Within HSE06, Ca on Y's site next to F on O's site in cubic Y2O3 (space group Ia-3) (charge -1, spin 1/2, on the Y site with 6 O at a mean 2.28 Å, about C1 symmetry, nucleus: Ca with 5 O at 2.27 to 2.38 Å and 1 F at 2.30 Å, part of the defect, 4.24 Å from the atom with the most spin) (remark: the isotropic part lacks core polarization) is found to have a principal ⁴³Ca hyperfine coupling smallest in magnitude of -1.78 MHz, a principal ⁴³Ca hyperfine coupling of middle magnitude of -1.80 MHz and a ⁴³Ca hyperfine tensor eigenvalue of largest absolute value of -2.06 MHz.
Within harmonic transition-state theory on r2SCAN+rVV10//rev-vdW-DF2, the dissociation of SiH3N(C(CH3)(NCH(CH3)2))(CH(CH3)2)* into iPr-amd* and SiH3* on the Co(0001) surface (iPr-amd: N,N'-diisopropylacetamidinate) (remark: the same calculation in rev-vdW-DF2 missed its lab check on barriers; a lower, chelated state may have been missed; the path may rise further; it probably has a faster way to split; only an estimate, as no saddle converged; further bonds break past the saddle) is found to have a lg(k_fwd/s⁻¹) at 200 °C of 9.0, a lg(k_fwd/s⁻¹) at 300 °C of 9.4 and a lg(k_fwd/s⁻¹) at 400 °C of 9.7.
The reaction AlCl3(g) → AlCl2* + Cl* (dissociative adsorption; AlCl2 goes to the N atom and Cl to the Al atom) at two top atoms that face each other across a trough (bare Al and bare N) on pristine (10-10) facet of AlN (cell area 1.23 nm²) was studied in transition-state theory on rev-vdW-DF2//r2SCAN+rVV10 (remark: r2SCAN+rVV10 missed its lab check on barriers), where its log10 of the rate constant (s⁻¹) for reaction from the adsorbed state at 1100 °C equals 12.1, its log10 of the rate constant (s⁻¹) for reaction from the adsorbed state at 1350 °C equals 12.2 and its log10 of the rate constant (s⁻¹) for reaction from the adsorbed state at 1600 °C equals 12.2.
Within PBEsol on HSE06 geometries, a silicon substitutional on hafnium complexed with interstitial oxygen in ordered Hf0.5Zr0.5O2 (space group Pc) (polar orthorhombic phase, Hf and Zr in alternate (001) planes, charge +1, spin 1/2, about C1 symmetry, nucleus: Zr with 7 O at 2.03 to 2.31 Å, 2.91 Å from the atom with the most spin) (remark: this charge is never the stable one) is found to have a quadrupolar coupling constant of ⁹¹Zr of -42.3 MHz and a ∫(ρ↑ − ρ↓) dV over the atom's Voronoi cell of 0.002 electrons.
Within r2SCAN molecular dynamics, one impact of a neutral 25 eV O atom on amorphous SiO2 slab bearing 1.4 free OH groups per square nanometer (impacting along the normal, in-plane distances 0.34 Å from O (0.6 Å below the top) and 1.46 Å from Si (1.2 Å below the top), at 0 K, when the force on the projectile peaks) (remark: one trajectory, not a mean; a learned potential made the glass) is found to have a force on the incident particle of 65.5 eV/Å, a distance between the projectile and the nearest O atom of 0.99 Å and a kinetic energy of the projectile of 10.52 eV.
Within HSE06, an iron substitutional on gallium complexed with a lithium substitutional on gallium in β-gallium oxide (space group C2/m) (charge 0, spin 5/2, on the Ga site with 4 O at a mean 1.84 Å and the Ga site with 6 O at a mean 2.00 Å, about C1 symmetry, nucleus: O with 1 Fe at 1.73 Å, 1 Ga at 1.87 Å and 1 Li at 1.96 Å, 1.73 Å from the atom with the most spin) is found to have a local p-channel spin population (PAW-sphere projection) of 0.096 electrons.
The band of the Si-H stretch of SiH bonded to three Si (the highest in wavenumber of 3 such; one mode per cell) at the reacting site after the step Si-H* + Ir(acac)3 → Si-Ir(acac)2* + Hacac on H/Si(100)-(2×1) at 1 ML coverage (one H on each dimerized Si) (1.2 nm² surface cell) was studied in rev-vdW-DF2 (remark: the product may have lower forms), where its mean length of the bonds involved in the stretch equals 1.491 Å.
Within r2SCAN, titanium disilicide (space group Fddd) (C54 structure with b shortest and c longest, loaded in isotropic tension) (remark: not checked against measurements; approximate; only a few wavevectors were tested) is found to have an ideal strength (true stress, limited by elastic instability) of 20.4 GPa and an average linear strain ΔL/L0 at the first loss of stability of 8.5 %.
Within r2SCAN, complex of one oxygen vacancy and 2 hydrogen atoms near the a-HfO2/a-InGa3Zn2O8 interface (a-InGa3Zn2O8 side of interface 1, d = 1.4 Å) (remark: one site in one model; the passivant doesn't stay bonded at the defect; this method missed its lab check) is found to have a harmonic O–H stretching wavenumber in charge state +4 of 3162 cm-1, an anharmonic O-H stretch wavenumber, charge state +4 of 2788 cm-1, a harmonic O-D stretching-mode wavenumber in the +4 charge state of 2302 cm-1 and an O-D stretch frequency including anharmonicity, defect charge +4 of 2108 cm-1.
Within HISS, near-interface N_O plus H in an a-SiO2/a-InGaZnO4 stack (a-InGaZnO4 side of interface 1, d = 3.0 Å) (remark: one site in one model; a metastable level in HSE06; the passivant doesn't stay bonded at the defect; includes a wider rearrangement of the stack; an unsure charge correction; its depth differs with its charge; the same calculation in HSE06 missed its lab check) is found to have a (+3/+2) charge transition level above the VBM of amorphous InGaZnO4 of 1.70 eV.
the first transition state in the aqueous cleavage of the Si-H bond of Si-H on the dimer of a nine-atom cage cut from Si(100) and capped with H (a cluster model of silicon) by NH2O⁻ (3 further explicit waters, etchant at 1 mol/L, associative path; at this point: Si-O forms) was studied in ωB97M-V/SMD//B3LYP-D4, where its Wiberg bond order between the central Si and the leaving H equals 0.93, its IAO net charge q(Si) of the central atom equals 0.17 e, its q_IAO(leaving H) equals -0.10 e and its Wiberg bond index (WBI) for the incipient Si–O bond equals 0.12.
An O atom (bonded to 3 In and 1 Ga at 1.94 to 2.35 Å) in amorphous indium gallium oxide with an atomic In:Ga ratio of 2:1 (defect-free, melt-quenched sample 7) was studied in r2SCAN with semicore states (remark: such values missed their lab check; a learned potential made the glass), where its C_Q(¹⁷O) equals 3.47 MHz.
Within B3LYP-D4/C-PCM, the first intermediate in the aqueous cleavage of the Mo-N bond of MoO2(OH)-NHMoO2OH (a cluster model of the oxidised surface of a nitride of Mo) by H3PO4 (3 further explicit waters, etchant at 1 mol/L, a path on which the metal first binds the new group; at this point: with the bond whole and a new group other than water on the metal) is found to have a molybdenum–nitrogen separation along the bond to the leaving group of 2.204 Å.
the Se-substituted N dangling bond (three Ga back-bonds) near the Si3N4/polar GaN interface (1.1 Å deep in GaN, interface 2, N-face (000-1) GaN/Si3N4) was studied in HISS (remark: one site in one model; a metastable level in HSE06; the carrier is trapped on other atoms nearby; the same calculation in HSE06 missed its lab check), where its Et − Ev (+1/0), GaN equals 1.75 eV.
Within PBEsol on HSE06 geometries, an iridium substitutional on hafnium in monoclinic hafnium oxide (charge +2, spin 3/2, about C1 symmetry, nucleus: Ir with 6 O at 1.86 to 2.01 Å, part of the defect and with the most spin) (remark: the ground state is unsure) is found to have a ∫(ρ↑ − ρ↓) dV over the atom's Voronoi cell of 1.440 electrons.
The solute Mg on the (110) surface of Mo (space group Im-3m) (unreconstructed, with the step along [1-11], on the vicinal (5 4 -1) surface with terraces 11.5 Å wide, one Mg per 8.1 Å of step, with Mg in place of a step-edge Mo atom) was studied in PBEsol, where its height relative to the unrelaxed step edge equals 0.20 Å, its lateral distance from the unrelaxed step edge (positive towards the lower terrace) equals 0.10 Å and its nearest Mg–Mo separation equals 2.83 Å.
Within r2SCAN, hexagonal InN (P63mc) with Te substituting for 6.25% of the N atoms (2.0×10²¹ cm⁻³) (periodic neutral impurities, r2SCAN lattice of the undoped host, spin-orbit coupling neglected) (remark: not checked against measurements) is found to have a Fermi level relative to the conduction band minimum in the rigid-band model of the undoped host with the same number of electrons of 2.065 eV and a DOS at the Fermi level in the rigid-band approximation (undoped host, same electron density) of 3e+21 per eV per cm³.
Within r2SCAN, a tin substitutional on zinc in zinc blende ZnS (space group F-43m) (lowest-energy configuration for each charge state) (remark: not checked against measurements) is found to have a diagonal component of the isotropic elastic dipole tensor, P11 = P22 = P33 (charge state +2, EF at VBM, positive for lattice expansion) of 9.7 eV.
Within ωB97M-V/SMD//B3LYP-D4, the second transition state in the aqueous cleavage of the Si-O bond of SiF3-OTi(OH)3 (a cluster model of a silicate of Ti) by acid hydrolysis with H3O⁺ (3 further explicit waters, etchant at 1 mol/L, associative path; at this point: H transfer) is found to have a Wiberg bond order between the central Si and the leaving O of 0.68, an IAO net charge q(Si) of the central atom of 2.02 e and a q_IAO(leaving O) of -0.82 e.
An O atom (bonded to 2 In and 1 Zn; to 2 In and 2 Zn without the defect; 1.69 Å from the defect) at interstitial H (charge +1; as a hydroxyl; nearest metals Zn at 2.5 Å, In at 2.6 Å, In at 2.7 Å, In at 3.1 Å and Zn at 3.1 Å) in amorphous indium zinc oxide with an atomic In:Zn ratio of 2:1 was studied in LAK on r2SCAN geometries (remark: such values missed their lab check; a learned potential made the glass; includes a lasting rearrangement of the glass), where its C_Q(¹⁷O) equals -3.02 MHz.
A Cl atom (bonded to 3 W of the surface) of reacted SiH3Cl (split into SiH3 (on W) and Cl (on W)) on W(110) (clean surface) (at a coverage of 0.88/nm²) was studied in r2SCAN ΔSCF on r2SCAN+rVV10 geometries (remark: not checked against measurements; other products may be lower), where its Cl 2p3/2 BE shift (after adding the work function of the surface without adsorbates, reference: Cl attached to Si in SiH3Cl vapor) equals -1.74 eV, its Cl 2p3/2 BE shift, initial-state part (adsorbate-free surface WF added, reference: Cl bonded to Si in gas-phase SiH3Cl) equals 1.85 eV and its electronic relaxation part of the work-function-corrected chlorine 2p3/2 XPS shift vs. Cl attached to Si in SiH3Cl vapour (Φ of the adsorbate-free surface added) equals -3.59 eV.
Within B3LYP-D4/C-PCM, INT2 for cleavage of the Zr-O bond of the ZrO2 model cluster Zr(OH)3-OZr(OH)3 by F⁻ in aqueous solution (1 further explicit water, etchant at 1 mol/L, a path on which the metal first binds the new group; at this point: with the bond whole and a new group other than water on the metal) is found to have a zirconium–oxygen separation along the bond to the leaving group of 2.168 Å, a d(Zr–F) of the new bond of 2.018 Å and an angle between the newly bound group and the leaving group at the reaction center of 176 °.
Within DD-r2SCAN, Al on Ga's site next to Li on Zn's site in InGaZnO4 (space group P2/m) (with its cations ordered, net spin 2 μB at charge +1 and 1 μB at charge 0) (remark: the pair isn't bound at some charges) is found to have a total mass-weighted distortion ΔQ (+1/0) of 2.94 amu^½ Å and a max. atomic displacement, +1/0 of 0.17 Å.
Within HSE06, a magnesium substitutional on aluminum complexed with the hydrogen interstitial in theta-alumina (charge -1, spin 1/2, on the Al site with 6 O at a mean 1.93 Å, about C1 symmetry, nucleus: O with 3 Al at 1.78 to 1.87 Å, 2.25 Å from the atom with the most spin) (remark: this charge is never the stable one) is found to have a local p-channel spin population (PAW-sphere projection) of 0.030 electrons.